Calculated properties

Crystal	System	Functional	Remark	E_a (from the adsorbed state) [eV]
α-cristobalite SiO2(101) with 4.9 single silanols per nm²	etch step (*CH2)SiF2(CH3) + HF(g) + NH3(g) → *CH3 + NH3(g) + SiF3(CH3)(g) (HF breaking the last Si-C back bond, with NH3 as the proton's relay), 1.63 nm² cell	HSE06-D3(BJ)//r2SCAN+rVV10 with a ωB97M-V cluster correction	r2SCAN+rVV10 missed its lab check on barriers; a higher saddle may lie on the way; a proton is already shared or passed in the adsorbed state; the saddle covers only a later part of the step	1.77